First-principles data

rev-vdW-DF2//r2SCAN+rVV10 predicts that the etch step (*Si)(*SiH)2Si(OH) + H2O(g) + H2O(g) → (*Si)(*SiH)Si(OH)2 + *SiH2 + H2O(g) (H2O breaking the Si-Si chain bond, with a second H2O as the proton's relay) on slab of Si(110) whose top-layer atoms are each capped with one H (1.25 nm² cell) (remark: not checked against measurements) has a coadsorption energy E_coads of both reactant molecules (negative = bound) of -0.80 eV, a ΔE (separated reactants → separated products) of 0.21 eV, a reaction energy ΔE_r (free reactants to adsorbed products, desorption excluded) of 0.01 eV and a desorption energy of the gas-phase product of 0.19 eV.
r2SCAN+rVV10 gives the etch step (*O)3Ti(OH) + HF(g) + H2O(g) → (*O)3TiF + H2O(g) + H2O(g) (HF replacing OH, with H2O as the proton's relay; Ti in place of the reacting Si atom) on α-cristobalite SiO2(101) surface with 4.9 single silanols/nm² (1.63 nm² cell) (remark: not checked against measurements; a lower adsorbed state, with the proton already passed, may exist) a coadsorption energy E_coads of both reactant molecules (negative = bound) of -1.56 eV.